Calculated properties

| Compound | Symmetry | Method | Long-wavelength birefringence in the independent-particle approximation | Independent-particle refractive index in the long-wavelength limit | expt. |
|---|---|---|---|---|---|
| tetragonal ordered Mg$_{0.25}$Hg$_{0.5}$Cd$_{0.25}$Te | I$\bar{4}$2m | r2SCAN+rVV10 with independent particles and G0W0's gap, at long wavelengths | 0.020 | 2.84 | - |
| beta-gallium(III) oxide | C2/m | r2SCAN with independent particles and HSE06's gap, at long wavelengths | 0.025 | 1.86 | refractive index = 1.88 (single crystal, at 980 nm, higher of two values) |
| tetragonal Ag$_2$HgSiTe$_4$ | I$\bar{4}$2m | r2SCAN+rVV10 with independent particles and HSE06's gap, at long wavelengths | 0.060 | 3.28 | - |
| Rb5AsS4Br2 | Amm2 | r2SCAN with independent particles and HSE06's gap, at long wavelengths | 0.013 | 1.76 | - |
| hexagonal yttrium heptatantalate (YTa$_7$O$_{19}$) | P$\bar{6}$c2 | r2SCAN with independent particles and HSE06's gap, at long wavelengths | 0.060 | 2.15 | - |
| orthorhombic LaOSe | Cmce | r2SCAN with independent particles and HSE06's gap, at long wavelengths | 0.448 | 2.56 | - |
| monoclinic Ca$_2$MoO$_6$Ta | P2$_1$/c | r2SCAN with independent particles and HSE06's gap, at long wavelengths | 0.026 | 2.26 | - |
| CuAl2AsSe2 | I-4m2 | r2SCAN with independent particles and HSE06's gap, at long wavelengths | 0.049 | 2.60 | - |